PBEsol on HSE06 geometries gives Re on Al's site in α-Al2O3 [R-3c] (charge +2, spin 1, about C1 symmetry, nucleus: O with 1 Re at 1.88 Å and 3 Al at 1.89 to 2.12 Å, 1.88 Å from the atom with the most spin) an isotropic hyperfine interaction with the oxygen-17 nucleus of 0.47 MHz, a ¹⁷O dipolar hyperfine coupling T (A∥ = a_iso + 2T) of -5.79 MHz, a ¹⁷O NQCC of -2.09 MHz and a ∫(ρ↑ − ρ↓) dV over the atom's Voronoi cell of 0.096 electrons.
r²SCAN on HSE06 geometries predicts that C on O's site next to La on Hf's site in monoclinic HfO2 [P21/c] (charge 0, spin 1/2, on the O site with 4 Hf at a mean 2.20 Å, about C1 symmetry, nucleus: O with 4 Hf at 2.20 to 2.22 Å, 2.7 Å from the atom with the most spin) (remark: in a test radical the isotropic part was over 25% off the all-electron value) has an isotropic hyperfine interaction with the oxygen-17 nucleus of -6.21 MHz and a ¹⁷O dipolar hyperfine coupling T (A∥ = a_iso + 2T) of -2.51 MHz.